Crystal; Space group; System; Theory; Remark; Result
LiCd2GaTe4; I-42m; -; r2SCAN meta-GGA; -; "C33 46.76 GPa; C44 21.04 GPa; Poisson's ratio (Hill) 0.316; longitudinal wave velocity of the polycrystalline aggregate 3.230 km/s; polycrystalline shear wave velocity 1.674 km/s; Debye temperature derived from elastic moduli 174.8 K"
Hf3S5Te; P31m; -; rev-vdW-DF2; -; mean atomic volume 23.9 A^3/atom
Zr4TiRuN6; Amm2; -; TM; -; DOS near EF (about ±0.4 eV) 0.402 states/eV per atom
GeH3Cl; Cmc21; at 1 GPa; HSE06+D3; doubtful; hole eff. mass (directional harmonic avg.) 1.276 m0
WMn2Ge; P4/mmm; -; rSCAN; -; theoretical band gap 0.00 eV
C4H6N4O3Se2; P-1; -; SCAN+rVV10; -; theoretical band gap 3.53 eV
CaCoS2O8; C2/m; +0.5% uniaxial strain along [100]; HSE06 hybrid DFT; -; "longest O–neighbour distance in the first coordination sphere 1.481 Å; avg. transverse strain εT -0.088 %"
K3Na2AuO2Te; P-4m2; -; DFT (PBEsol); -; bulk elastic modulus 27 GPa
MoPdS4; P21/c; -; HSE06 hybrid DFT; -; mean atomic volume 16.4 A^3/atom
Hf5Ru3; P4/mmm; -; HSE06 hybrid DFT; -; mean atomic volume 18.1 A^3/atom
YCu2O4; I41/a; +3% biaxial strain parallel to (001); r2SCAN meta-GGA; -; "DOS near EF (about ±0.4 eV) 0.229 states/eV per atom; near-EF spin polarization 86.61 %; highest spin moment of any atom 0.329 μ_B; elastic strain energy 15.88 meV atom⁻¹; average of the two in-plane principal stresses (tension taken as positive) 7.775 GPa"
Ba3CaHf2S8; P-3m1; -; DFT (PBEsol); -; theoretical band gap 2.07 eV
MgZn3S3Te; P3m1; sheared by +6.75% between the [0001] and [1-100] axes; DFT (PBEsol); -; "hole eff. mass (directional harmonic avg.) 0.294 m0; elastic strain energy 5.146 meV atom⁻¹; τ 0.919 GPa"
Ti2Co3Rh3; R-3m; -; PET-OMat-S (machine-learned potential); -; "shear modulus (VRH average) 105.3 GPa; E_Hill 268.5 GPa; C11 370.5 GPa; C12 129.5 GPa; C13 99.46 GPa; C33 392.5 GPa"
Au3SiTe4; I-42m; -; PET-OMat-S (machine-learned potential); -; softest optical mode frequency at q = 0 (negative if unstable) 26.09 cm^-1
Fe11Si; Cmmm; -; TM; doubtful: the result may owe much to the strain of another method's geometry; "DOS near EF (about ±0.4 eV) 0.815 states/eV per atom; near-EF spin polarization -1.70 %; highest spin moment of any atom 2.436 μ_B"
Fe3Co4Si; I4/mmm; -; MACE-MPA-0 (machine-learned potential); -; mean atomic volume 11.3 A^3/atom
NbMo3Se7Te; P3m1; -; PBEsol+DMFT; -; "maximum PM-phase persistent d-shell moment 0.224 μ_B; maximum instantaneous local moment of a d shell 1.768 μ_B; mass enhancement m*/m 1.143"
PrAlH6; R-3m; -; TASK; -; magnetic moment 0.25 μB per atom
CoIr2Ge4; C2/m; -; SevenNet-l3i5 (machine-learned potential); -; formation energy from the elements -0.27 eV per atom
BaZrS4; C2/c; -; r2SCAN meta-GGA; doubtful; hole eff. mass (directional harmonic avg.) 1.246 m0
ZrIr3B; Pm-3m; -; DFT (PBEsol); -; "mass per unit volume 15.92 g/cm^3; mean nearest-neighbor separation 2.240 Å; unit-cell edge length a 4.136 Å; average distance from the Zr site to its 12 nearest neighbors 2.925 Å"
Ga4Al3P2As5; Imm2; -; LAK; doubtful: it includes the strain energy of another functional's geometry; formation energy from the elements -0.55 eV per atom
vacancy-ordered double perovskite potassium hexabromostannate; Fm-3m; -; DFT-LDA; doubtful; hole eff. mass (directional harmonic avg.) 1.105 m0
HfV3; P4/nmm; -; SevenNet-l3i5 (machine-learned potential); -; formation energy from the elements 0.04 eV per atom
Sc3Pd2GaSn3; P-6; -; r2SCAN meta-GGA; -; mean atomic volume 20.1 A^3/atom
TaCo; Pm-3m; -; HSE06 hybrid DFT; not the ground state; magnetic moment 0.97 μB per atom
BaMgTe2; P4/mmm; -; DFT (PBEsol); -; formation energy from the elements -1.08 eV per atom
CaCu2Se2; P-3m1; -; r2SCAN meta-GGA; -; effective mass of electrons 0.14 m0
TaP; I41md; -; N12-SX; -; mean atomic volume 15.7 A^3/atom
LiFeS2; I-42d; -; HSE06 hybrid DFT; -; mean atomic volume 20.0 A^3/atom
LaZn4Ga2; Cmmm; at 10 GPa; r2SCAN meta-GGA; -; "unit-cell edge length a 4.099 Å; lattice parameter b 13.67 Å; lattice parameter c 4.070 Å; mass per unit volume 7.863 g/cm^3; mean nearest-neighbor separation 2.554 Å; d_min(La–first shell) 3.134 Å"